Simulation summary

1. non-crystalline In–Ga–Zn oxide with [In]:[Ga]:[Zn] = 1:3:6, Zn atom (bonded to 4 O at 1.96 to 1.99 Å), no defects, quench #6: r2SCAN with semicore states (remark: such values missed their lab check; a learned potential made the glass) electric quadrupole interaction constant C_Q(⁶⁷Zn) 24.7 MHz
2. non-crystalline In–Ga–Zn oxide with [In]:[Ga]:[Zn] = 2:1:1, Zn atom (bonded to 4 O; 3.29 Å from the defect) at an O vacancy with one H 2.3 Å away (charge -1; as H on metal; the missing O was bonded to 1 In and 2 Ga; the metals nearest to the vacant site are Ga at 1.7 Å, In at 1.7 Å, Ga at 2.2 Å, Zn at 3.2 Å and In at 3.2 Å): HSE06 on r2SCAN geometries (remark: such values missed their lab check; a learned potential made the glass; it may ionize in a larger cell; metals trap two of the electrons, and in HSE06 such forms are almost never as stable as charge +1) electric quadrupole interaction constant C_Q(⁶⁷Zn) -24.0 MHz
3. non-crystalline In–Ga–Zn oxide with [In]:[Ga]:[Zn] = 1:3:2, Zn atom (bonded to 3 O; 3.34 Å from the defect) at an O vacancy (charge +2; the missing O was bonded to 2 In, 1 Ga and 1 Zn; nearest metals Zn at 2.2 Å, In at 2.3 Å, In at 2.3 Å, Ga at 2.9 Å and Ga at 3.2 Å): DFT (r2SCAN) (remark: such values missed their lab check; a learned potential made the glass) electric quadrupole interaction constant C_Q(⁶⁷Zn) 46.0 MHz, quadrupolar asymmetry parameter ηQ 0.84
4. a-InZnO (In:Zn = 1:2), Zn atom (bonded to 5 O; 2.53 Å from the defect) at interstitial H (charge +1; as a hydroxyl; nearest metals Zn at 2.4 Å, Zn at 2.5 Å, Zn at 2.6 Å, Zn at 2.7 Å and In at 2.7 Å): DFT (r2SCAN) (remark: such values missed their lab check; a learned potential made the glass) electric quadrupole interaction constant C_Q(⁶⁷Zn) 22.6 MHz, quadrupolar asymmetry parameter ηQ 0.44
5. a-GaZnO (Ga:Zn = 2:1), Zn atom (bonded to 4 O at 1.90 to 2.25 Å), no defects, quench #6: r2SCAN with semicore states (remark: such values missed their lab check; a learned potential made the glass) electric quadrupole interaction constant C_Q(⁶⁷Zn) 48.9 MHz
6. non-crystalline In–Ga–Zn oxide with [In]:[Ga]:[Zn] = 3:2:1, Zn atom (bonded to 4 O; 3.75 Å from the defect) at interstitial H (charge -1; as H on metal; nearest metals Ga at 1.5 Å, In at 2.3 Å, Ga at 3.4 Å, Ga at 3.7 Å and Zn at 3.8 Å): HSE06 on r2SCAN geometries (remark: such values missed their lab check; a learned potential made the glass; usually not the lowest form at this charge; includes a lasting rearrangement of the glass) electric quadrupole interaction constant C_Q(⁶⁷Zn) -16.5 MHz
7. a-InZnO (In:Zn = 1:5), Zn atom (bonded to 4 O; 3.39 Å from the defect) at an O vacancy holding one H (charge +1; as H on metal; the missing O was bonded to 4 Zn; nearest metals Zn at 1.9 Å, Zn at 2.0 Å, Zn at 2.0 Å, Zn at 2.6 Å and In at 3.0 Å): DFT (r2SCAN) (remark: such values missed their lab check; a learned potential made the glass) electric quadrupole interaction constant C_Q(⁶⁷Zn) 18.8 MHz, quadrupolar asymmetry parameter ηQ 0.16
8. a-GaZnO (Ga:Zn = 1:5), Zn atom (bonded to 4 O; 3.80 Å from the defect) at interstitial H (charge +1; as a hydroxyl; nearest metals Zn at 2.4 Å, Zn at 2.6 Å, Zn at 3.1 Å, Ga at 3.1 Å and Zn at 3.1 Å): LAK on r2SCAN geometries (remark: such values missed their lab check; a learned potential made the glass) electric quadrupole interaction constant C_Q(⁶⁷Zn) 16.7 MHz
9. non-crystalline In–Ga–Zn oxide with [In]:[Ga]:[Zn] = 2:1:3, Zn atom (bonded to 4 O; to 5 O without the defect; 3.41 Å from the defect) at an O vacancy (charge +2; the missing O was bonded to 2 Ga and 1 Zn; nearest metals Ga at 1.4 Å, Zn at 2.2 Å, Ga at 2.5 Å, Zn at 2.7 Å and Zn at 2.8 Å): LAK on r2SCAN geometries (remark: such values missed their lab check; a learned potential made the glass; includes a lasting rearrangement of the glass) electric quadrupole interaction constant C_Q(⁶⁷Zn) 28.9 MHz
10. non-crystalline In–Ga–Zn oxide with [In]:[Ga]:[Zn] = 4:1:1, Zn atom (bonded to 4 O; 2.43 Å from the defect) at interstitial H (charge +1; as a hydroxyl; nearest metals Zn at 2.4 Å, Ga at 2.5 Å, In at 2.6 Å, In at 2.8 Å and In at 2.9 Å): DFT (r2SCAN) (remark: such values missed their lab check; a learned potential made the glass; the sign means little, as η is near 1) electric quadrupole interaction constant C_Q(⁶⁷Zn) -20.7 MHz, quadrupolar asymmetry parameter ηQ 0.98
11. amorphous Ga-Zn oxide (Ga:Zn = 1:2), Zn atom (bonded to 4 O; 3.85 Å from the defect) at an O vacancy holding one H (charge +1; as H on metal; the missing O was bonded to 1 Ga and 2 Zn; nearest metals Ga at 1.8 Å, Zn at 1.9 Å, Zn at 2.6 Å, Zn at 3.4 Å and Ga at 3.4 Å): LAK on r2SCAN geometries (remark: such values missed their lab check; a learned potential made the glass) electric quadrupole interaction constant C_Q(⁶⁷Zn) 22.9 MHz
12. amorphous In-Zn oxide (In:Zn = 1:3), Zn atom (bonded to 4 O; 2.53 Å from the defect) at an O vacancy with one H 3.4 Å away (charge -1; as H on metal; the missing O was bonded to 4 Zn; the metals nearest to the vacant site are In at 1.8 Å, Zn at 1.9 Å, Zn at 1.9 Å, Zn at 2.7 Å and Zn at 3.1 Å): DFT (r2SCAN) (remark: such values missed their lab check; a learned potential made the glass; it may ionize in a larger cell; metals trap two of the electrons, and in HSE06 such forms are almost never as stable as charge +1) electric quadrupole interaction constant C_Q(⁶⁷Zn) 32.9 MHz, quadrupolar asymmetry parameter ηQ 0.64
13. a-GaZnO (Ga:Zn = 1:1), Zn atom (bonded to 4 O; 3.83 Å from the defect) at interstitial H (charge -1; as a hydroxyl; nearest metals Ga at 2.4 Å, Ga at 2.6 Å, Zn at 2.7 Å, Ga at 2.8 Å and Ga at 2.8 Å): DFT (r2SCAN) (remark: such values missed their lab check; a learned potential made the glass; metals trap two of the electrons; the sign means little, as η is near 1) electric quadrupole interaction constant C_Q(⁶⁷Zn) -8.3 MHz, quadrupolar asymmetry parameter ηQ 0.99
14. a-InZnO (In:Zn = 1:1), Zn atom (bonded to 5 O at 2.00 to 2.17 Å), no defects, quench #6: LAK on r2SCAN geometries (remark: such values missed their lab check; a learned potential made the glass; the sign means little, as η is near 1) electric quadrupole interaction constant C_Q(⁶⁷Zn) -17.0 MHz
15. non-crystalline In–Ga–Zn oxide with [In]:[Ga]:[Zn] = 1:1:4, Zn atom (bonded to 3 O; to 4 O without the defect; 1.90 Å from the defect) at an O vacancy (charge 0; the missing O was bonded to 4 Zn; nearest metals Zn at 1.6 Å, Zn at 1.9 Å, Zn at 1.9 Å, Zn at 3.0 Å and In at 3.6 Å): LAK on r2SCAN geometries (remark: such values missed their lab check; a learned potential made the glass) electric quadrupole interaction constant C_Q(⁶⁷Zn) -8.0 MHz
16. non-crystalline In–Ga–Zn oxide with [In]:[Ga]:[Zn] = 1:1:2, Zn atom (bonded to 5 O; 3.22 Å from the defect) at an O vacancy holding one H (charge +1; as H on metal; the missing O was bonded to 2 Ga and 1 Zn; nearest metals Ga at 1.8 Å, Zn at 2.2 Å, Ga at 2.9 Å, Zn at 3.1 Å and Zn at 3.2 Å): DFT (r2SCAN) (remark: such values missed their lab check; a learned potential made the glass; includes a lasting rearrangement of the glass) electric quadrupole interaction constant C_Q(⁶⁷Zn) -27.7 MHz, quadrupolar asymmetry parameter ηQ 0.89